CaGa₄O₇(100) surface (space group C2/c, monoclinic) (outermost layer half a plane of CaO, subsurface 2 O, from the bulk band edges) was studied in HSE06 hybrid DFT, where its EA equals 2.7 eV.
Substitutional boron on the beryllium site complexed with a vacancy on the oxygen sublattice in wurtzite beryllia (space group P6₃mc, hexagonal) was studied in HSE06 hybrid DFT (remark: B_Be–v_O(-5) can rearrange into a lower defect; B_Be–v_O(-5) is lower with its parts further apart; some electrons of B_Be–v_O(-5) may be the host's own; B_Be–v_O(-5) may not be converged; B_Be–v_O can rearrange into a lower defect; B_Be(-4) can rearrange into a lower defect; B_Be(-4) may not be converged; some electrons of v_O(-4) may be the host's own; v_O(-4) has rearranged away from the named sites; v_O(-4) may not be converged; the host may rearrange around v_O(-4)), where its pairing energy for n-type limit, E_F = E_c (positive means attraction) equals -1.79 eV.
Within HSE06 hybrid DFT, a native nitrogen interstitial in SrSiN₂ (space group P2₁/c, monoclinic) is found to have a double donor level (+2/+1) above E_v of 0.03 eV, a double donor level (+2/+1) below E_c of 4.05 eV, a donor level (+1/0) above E_v of 0.67 eV, a donor level (+1/0) below E_c of 3.40 eV, an acceptor level (0/-1) above E_v of 1.85 eV and an acceptor level (0/-1) below E_c of 2.22 eV.
Within r2SCAN meta-GGA, the (110) face of MgAlO(PO₄) (space group P2₁/c, monoclinic) (outermost layer O, subsurface O, O and P) is found to have a calculated E_g,surf of 3.09 eV.
rock-salt germanium monoselenide(311) surface (space group Fm-3m, cubic) (outermost layer half a plane of Se, subsurface Ge) was studied in r2SCAN meta-GGA, where its vertical relaxation of surface selenium (negative towards the centre of the slab) equals -0.12 angstrom.
Substitutional tellurium on the arsenic site complexed with a vacancy on the arsenic sublattice in cubic aluminum arsenide was studied in HSE06 hybrid DFT (remark: Te_As–v_As can rearrange into a lower defect), where its pairing energy for Te(As)[+1] + V(As)[+1] -> (Te(As)-V(As))[+2] (positive means attraction) equals -0.08 eV and its pairing energy for Te(As)[+1] + V(As)[-1] -> (Te(As)-V(As))[0] (positive means attraction) equals 0.67 eV.
Within r2SCAN meta-GGA, the (011) surface of SrZn2 (space group Imma) (ending in Zn over Zn and Sr) is found to have a mean in-plane tensile surface stress of 0.3 N/m.
Within HSE06 hybrid DFT, substitutional germanium on the zirconium site complexed with substitutional yttrium on the zirconium site in monoclinic zirconium dioxide (space group P2₁/c, monoclinic) is found to have an acceptor level (0/-1) above E_v of 0.90 eV, an acceptor level (0/-1) below E_c of 4.30 eV, a transition level (-1/-3) above E_v of 3.97 eV and a transition level (-1/-3) below E_c of 1.24 eV.
Within r2SCAN meta-GGA, substitutional titanium on the hafnium site complexed with a vacancy on the hafnium sublattice in polar orthorhombic hafnia (space group Pca2₁, orthorhombic) (remark: Ti_Hf–v_Hf(-4) may not be converged; Ti_Hf–v_Hf can rearrange into a lower defect; v_Hf(-4) may not be converged; v_Hf can rearrange into a lower defect) is found to have a pairing energy for Ti(Hf)[0] + V(Hf)[-4] -> (Ti(Hf)-V(Hf))[-4] (positive means attraction) of 0.50 eV.
Within HSE06 hybrid DFT, the (110) surface of Fe2TiSi (space group Fm-3m) (ending in Fe2TiSi over Fe2TiSi, from the bulk band edges) is found to have an EA of 2.7 eV.
CsSmZnTe₃(010) surface (space group Cmcm, orthorhombic) (outermost layer Cs, subsurface 2 Te) was studied in r2SCAN+rVV10, where its surface energy γ equals 0.3 J m-2.
Within HSE06 hybrid DFT, N vacancy in Al7BN8 (space group Cm) (site 2a at 0.42 0 0.67) is found to have a triple donor level (+3/+2) above E_v of 0.82 eV, a triple donor level (+3/+2) below E_c of 4.24 eV, a double donor level (+2/+1) above E_v of 1.06 eV, a double donor level (+2/+1) below E_c of 3.99 eV, a donor level (+1/0) above E_v of 4.14 eV and a donor level (+1/0) below E_c of 0.92 eV.